crystal, space group, theory, result
trigonal MoSeS, P-3m1, r2SCAN+rVV10, one-dimensional r.m.s. amplitude of vibration of molybdenum atoms at 0 K 0.032 Å; one-dimensional r.m.s. amplitude of vibration of selenium atoms at 0 K 0.037 Å; one-dimensional r.m.s. amplitude of vibration of sulfur atoms at 0 K 0.045 Å
tetragonal NH4I, P4/nmm, r2SCAN+rVV10, one-dimensional r.m.s. amplitude of vibration of nitrogen atoms at 0 K 0.084 Å; one-dimensional r.m.s. amplitude of vibration of hydrogen atoms at 0 K 0.159 Å; one-dimensional r.m.s. amplitude of vibration of iodine atoms at 0 K 0.050 Å
triclinic Cu2Mg(PO4)2, P1, r²SCAN, one-dimensional r.m.s. amplitude of vibration of copper atoms at 0 K 0.043 Å; one-dimensional r.m.s. amplitude of vibration of magnesium atoms at 0 K 0.052 Å; one-dimensional r.m.s. amplitude of vibration of phosphorus atoms at 0 K 0.039 Å; one-dimensional r.m.s. amplitude of vibration of oxygen atoms at 0 K 0.056 Å
Y2Cu(SO4)2(TeO3)2, P-1, r²SCAN, one-dimensional r.m.s. amplitude of vibration of yttrium atoms at 0 K 0.037 Å; one-dimensional r.m.s. amplitude of vibration of copper atoms at 0 K 0.041 Å; one-dimensional r.m.s. amplitude of vibration of tellurium atoms at 0 K 0.034 Å; one-dimensional r.m.s. amplitude of vibration of sulfur atoms at 0 K 0.042 Å; one-dimensional r.m.s. amplitude of vibration of oxygen atoms at 0 K 0.061 Å
Ag3PO4, R3c, r²SCAN, one-dimensional r.m.s. amplitude of vibration of silver atoms at 0 K 0.052 Å; one-dimensional r.m.s. amplitude of vibration of phosphorus atoms at 0 K 0.046 Å; one-dimensional r.m.s. amplitude of vibration of oxygen atoms at 0 K 0.066 Å
tetragonal In2SiTe, I-42d, r2SCAN+rVV10, one-dimensional r.m.s. amplitude of vibration of indium atoms at 0 K 0.045 Å; one-dimensional r.m.s. amplitude of vibration of silicon atoms at 0 K 0.053 Å; one-dimensional r.m.s. amplitude of vibration of tellurium atoms at 0 K 0.041 Å
Zr2Pt2GaBi, I-42d, r²SCAN, one-dimensional r.m.s. amplitude of vibration of zirconium atoms at 0 K 0.034 Å; one-dimensional r.m.s. amplitude of vibration of platinum atoms at 0 K 0.029 Å; one-dimensional r.m.s. amplitude of vibration of gallium atoms at 0 K 0.041 Å; one-dimensional r.m.s. amplitude of vibration of bismuth atoms at 0 K 0.029 Å
orthorhombic HfO2, Pmn2_1, r²SCAN, one-dimensional r.m.s. amplitude of vibration of hafnium atoms at 0 K 0.027 Å; one-dimensional r.m.s. amplitude of vibration of oxygen atoms at 0 K 0.052 Å
H-LaBO3, P2_1/m, r²SCAN, one-dimensional r.m.s. amplitude of vibration of lanthanum atoms at 0 K 0.033 Å; one-dimensional r.m.s. amplitude of vibration of boron atoms at 0 K 0.053 Å; one-dimensional r.m.s. amplitude of vibration of oxygen atoms at 0 K 0.062 Å
cubic CeMgNi4, F-43m, r²SCAN, one-dimensional r.m.s. amplitude of vibration of cerium atoms at 0 K 0.035 Å; one-dimensional r.m.s. amplitude of vibration of magnesium atoms at 0 K 0.058 Å; one-dimensional r.m.s. amplitude of vibration of nickel atoms at 0 K 0.043 Å
orthorhombic TiCuSi, Pnma, r²SCAN, one-dimensional r.m.s. amplitude of vibration of titanium atoms at 0 K 0.041 Å; one-dimensional r.m.s. amplitude of vibration of copper atoms at 0 K 0.041 Å; one-dimensional r.m.s. amplitude of vibration of silicon atoms at 0 K 0.046 Å
BaAgAs, P63/mmc, r2SCAN+rVV10, one-dimensional r.m.s. amplitude of vibration of barium atoms at 0 K 0.040 Å; one-dimensional r.m.s. amplitude of vibration of silver atoms at 0 K 0.044 Å; one-dimensional r.m.s. amplitude of vibration of arsenic atoms at 0 K 0.045 Å
triclinic SrAg2SnSeS3, P1, r2SCAN+rVV10, one-dimensional r.m.s. amplitude of vibration of silver atoms at 0 K 0.053 Å; one-dimensional r.m.s. amplitude of vibration of strontium atoms at 0 K 0.052 Å; one-dimensional r.m.s. amplitude of vibration of tin atoms at 0 K 0.040 Å; one-dimensional r.m.s. amplitude of vibration of selenium atoms at 0 K 0.047 Å; one-dimensional r.m.s. amplitude of vibration of sulfur atoms at 0 K 0.058 Å
cubic TaFeRuGa, F-43m, r²SCAN, one-dimensional r.m.s. amplitude of vibration of tantalum atoms at 0 K 0.026 Å; one-dimensional r.m.s. amplitude of vibration of iron atoms at 0 K 0.037 Å; one-dimensional r.m.s. amplitude of vibration of ruthenium atoms at 0 K 0.030 Å; one-dimensional r.m.s. amplitude of vibration of gallium atoms at 0 K 0.037 Å
hexagonal LiBC, P6_3/mmc, r²SCAN, one-dimensional r.m.s. amplitude of vibration of lithium atoms at 0 K 0.081 Å; one-dimensional r.m.s. amplitude of vibration of boron atoms at 0 K 0.049 Å; one-dimensional r.m.s. amplitude of vibration of carbon atoms at 0 K 0.051 Å
tetragonal Sr2CoScPO3, P4/nmm, r²SCAN, one-dimensional r.m.s. amplitude of vibration of strontium atoms at 0 K 0.041 Å; one-dimensional r.m.s. amplitude of vibration of cobalt atoms at 0 K 0.041 Å; one-dimensional r.m.s. amplitude of vibration of scandium atoms at 0 K 0.039 Å; one-dimensional r.m.s. amplitude of vibration of phosphorus atoms at 0 K 0.047 Å; one-dimensional r.m.s. amplitude of vibration of oxygen atoms at 0 K 0.065 Å